{"compound": "(101) face of alpha-cristobalite SiO2 carrying 4.9 hydroxyls per square nanometre as single silanols", "system": "Sn atom (in C4H13N2OSn; bonded to O and 2 N, and to O of the surface) of the adsorbed product of the step O-Sn(NMe2)3* + H2O → O-Sn(NMe2)2(OH)* + HNMe2 (earlier: Sn(NMe2)4 binds at O-H and loses NMe2 as HNMe2), adsorbed at a surface density of 0.61 × 10¹⁴ per cm²", "method": "PBEsol ΔSCF on r2SCAN+rVV10 geometries", "remark": "not checked against measurements; the product may have lower forms", "core-level Sn 3d5/2 binding-energy shift (relative to Sn bonded to 4 N in gaseous Sn(NMe2)4) [eV]": 1.27}
{"compound": "the reaction TiNBr3* + H* → TiNBr2* + HBr* on N/Ti-terminated TiN(100)", "method": "optB88-vdW//rev-vdW-DF2", "remark": "the same calculation in rev-vdW-DF2 missed its lab check; freeing the products takes more than this barrier; only an estimate, as no saddle converged; a reactant or product has no intact minimum", "energy barrier measured from the isolated adsorbed reactants [eV]": 1.46}